First-principles data

## trigonal MgSnH₆ (P312)
DFT-PBEsol results
theoretical lowest direct band-gap energy E_dir: 0.934 eV

## monoclinic Ba₂Ir₃O₈ (C2/m), ε_biax = +1.2% in the (001) plane
DFT-r2SCAN results
average volume per atom: 15.4 Å3/atom

## rhombohedral double perovskite Ba₂BiTaO₆, [1-100], [0001] shear strain component = +3.6%
DFT-PBEsol results
electron effective mass: 0.47 mₑ

## MgPb2SnS4 (C2/m)
DFT (LDA) results
average volume per atom: 22.5 Å3/atom